## TiSi2 in #63, unsupported (001) film with a thickness of 1.78 nm, made, 10-layer slab at 300 K, current in the [1-10] direction
RPBE on rescaled r2SCAN geometries results
remark: not checked against measurements
G_ball/W (ΔEF = -0.2 eV): 5.80 G₀/nm
G_ball/W (ΔEF = -0.1 eV): 4.35 G₀/nm
G_ball/W (ΔEF = +0.1 eV): 2.89 G₀/nm
G_ball/W (ΔEF = +0.2 eV): 3.82 G₀/nm

## Al3Ir in P63/mmc, free-standing 0.46 nm thick (10-10) film, 4 atomic layers, both faces Al-terminated, 300 K, current along [0001]
r2SCAN results
remark: not checked against measurements; partly reconstructed from the ideal cut
G_ball/W (ΔEF = -0.2 eV): 2.63 G₀/nm
G_ball/W (ΔEF = -0.1 eV): 2.98 G₀/nm
G_ball/W (ΔEF = +0.1 eV): 4.33 G₀/nm
G_ball/W (ΔEF = +0.2 eV): 4.11 G₀/nm

## Ni2Al3 in #164, unsupported (10-10) film with a thickness of 0.76 nm, made, thickness 7 atomic layers, two Al-terminated surfaces, T = 300 K, I ∥ [1-210]
RPBE on rescaled r2SCAN geometries results
remark: not checked against measurements
ballistic conductance per unit width G/W: 4.50 G₀/nm
area-normalized ballistic conductance: 0.450 ×10¹⁵ S/m²
ballistic conductance per area normalized to the bulk value: 0.781
σ/σ_bulk (same constant τ): 0.614

## TiAl in P4/mmm, free-standing 1.83 nm thick (110) film, indices of the four-atom cell, 13 atomic layers, both faces Al-terminated, 300 K, current along [001]
RPBE on rescaled r2SCAN geometries results
remark: not checked against measurements; functionals differ widely on its moments
ballistic conductance per unit width G/W: 14.2 G₀/nm
area-normalized ballistic conductance: 0.594 ×10¹⁵ S/m²
ballistic conductance per area normalized to the bulk value: 0.829
σ/σ_bulk (same constant τ): 0.731